Computed values

MACE-MPA-0 (machine-learned potential) predicts that rhombohedral PbZn6Te7 (R3m) has a ΔH_f of -0.45 eV/atom.
GW (G₀W₀@r²SCAN) predicts that orthorhombic C2N2Te3 (Pnma) (0.5 GPa) has a calculated minimum direct band gap of 2.958 eV.
GGA-PBEsol gives orthorhombic V6Ni3Pt (Amm2) a DOS near E_F (about ±0.2 eV) of 0.976 states/eV per atom.
r²SCAN gives Ag2MnWO6 (R3) a ΔH_f of -1.59 eV/atom.
GGA-PBEsol predicts that monoclinic Na4Ag2I5Cl (C2/m) has a CBM effective mass of 0.25 m0.
TPSS predicts that hexagonal barium platinate (BaPtO3) (P63/mmc) (fixed BaNiO3 cell) has a calculated minimum direct band gap of 0.315 eV.
r²SCAN gives cubic Hf6WSi (Pm-3) a DOS near E_F (about ±0.2 eV) of 1.473 states/eV per atom.
r²SCAN-L predicts that trigonal Ge6O (P-31m) (remark: doubtful) has a DOS near E_F (about ±0.2 eV) of 0.460 states/eV per atom.
rMGGAC gives triclinic Cs2AlGaC4O12 (P-1) ([100] axis strained uniaxially by +2%) a threshold energy for strong absorption (10 per micrometer) of 6.317 eV, an optical reflectance for 589 nm light of 5.768 %, a real part of the complex refractive index at 589 nm of 1.632, a k at 589 nm of 0.000, a real part of the complex refractive index at 193 nm of 1.982 and a k at 193 nm of 0.185.
rev-vdW-DF2 gives trigonal Al2B2N3As (P3m1) a DOS near E_F (about ±0.2 eV) of 0.137 states/eV per atom.
GGA-PBEsol gives CoNi12Cu3 (P4/mmm) a V/N of 10.5 Å³/atom.
HSE06 gives hexagonal PbZnSSe (P63mc) (fixed HgZnSSe cell) a calculated electronic band gap of 1.14 eV.
r²SCAN gives tetragonal MoCo3 (P4/mmm) a DOS near E_F (about ±0.2 eV) of 0.809 states/eV per atom, a spin polarization near E_F of -31.23 % and a maximum local spin moment of 1.911 Bohr magnetons.
MACE-MPA-0 (machine-learned potential) predicts that rhombohedral Ti2IrCo (R-3m) has a B_0 of 186 GPa.
GGA-PBEsol predicts that tetragonal Fe4MnPdPt4Ni2 (P4mm) has a net magnetization of 1.46 μB per atom.
PET-OMat-S (machine-learned potential) gives TiMnIrPd (P42/mmc) an isotropic shear modulus μ (Hill approximation) of 81.40 GPa, a Hill-averaged Young's modulus of 207.1 GPa, a stiffness matrix element C11 of 212.8 GPa, a stiffness matrix element C12 of 88.41 GPa, a stiffness matrix element C13 of 128.8 GPa and a stiffness matrix element C33 of 278.6 GPa.
r²SCAN predicts that tetragonal Hf2ZrPbO8 (P-42m) has a ΔH_f of -3.09 eV/atom.
GW (G₀W₀@HSE06) gives tetragonal lithium barium orthosilicate (Li2BaSiO4) (I-42m) (+2% (100) biaxial strain) a threshold energy for strong absorption (10 per micrometer) of 8.518 eV, an optical reflectance for 589 nm light of 6.056 %, a real part of the complex refractive index at 589 nm of 1.653, a k at 589 nm of 0.000, a real part of the complex refractive index at 193 nm of 1.813 and a k at 193 nm of 0.000.
r²SCAN gives orthorhombic Ba2ZnO3 (Immm) (+2% [100] uniaxial strain, lateral dimensions fixed) (remark: doubtful) a reciprocal of the direction-averaged inverse hole effective mass of 1.640 m0.
GGA-PBEsol predicts that orthorhombic BaLi2Pd (Cmcm) has a ΔH_f of -0.27 eV/atom.
GGA-PBEsol predicts that Hg2CdTe3 (P-3m1) (on the lattice of Hg2ZnTe3) has a DOS near E_F (about ±0.2 eV) of 0.441 states/eV per atom.
GGA-PBEsol gives V7Cr6 (R-3m) a V/N of 12.5 Å³/atom.
SCAN predicts that tetragonal Y2ZnSb4 (P-4m2) has a calculated electronic band gap of 0.00 eV.
r²SCAN+D3(BJ)-ATM gives C6I6 (P21/c) (-2.25% biaxial strain in the (001) plane, other dimensions held) a reciprocal of the direction-averaged inverse hole effective mass of 1.176 m0, an energy relative to the unstrained structure of 2.719 meV per atom and an avg. in-plane stress (+ = tension) of -0.837 GPa.
rev-vdW-DF2 gives triclinic C6H16Al2Cl4N2 (P-1) a CBM effective mass of 1.04 m0.
HSE06 gives Bi3SbV4O16 (P2) (-0.8% biaxial strain in the (100) plane) a calculated minimum direct band gap of 3.008 eV.
SCAN predicts that tetragonal RuSi2 (P4/mmm) has a DOS near E_F (about ±0.2 eV) of 0.245 states/eV per atom and an average Fermi velocity of 4.342 10⁵ m/s.
TASK gives trigonal RbCsAg2Te2 (P-3m1) a reciprocal of the direction-averaged inverse hole effective mass of 0.235 m0.
HSE06 gives monoclinic Lu2Ge2Te7 (C2/m) a calculated electronic band gap of 0.00 eV.
GGA-PBEsol predicts that tetragonal BaPt2As (I-42d) has a DOS near E_F (about ±0.2 eV) of 0.326 states/eV per atom.
r²SCAN gives rhombohedral Sr2Cu2Al (R-3m) (+2.4% (0001) biaxial strain, out-of-plane dimension fixed) a mean NN distance of 2.704 angstrom, a shortest bond length from Cu to its first coordination sphere of 2.554 angstrom and a longest Cu bond length in the first coordination shell of 2.642 angstrom.
PET-OMat-S (machine-learned potential) predicts that cubic Au3Sb (Pm-3m) has a ΔH_f of 0.04 eV/atom.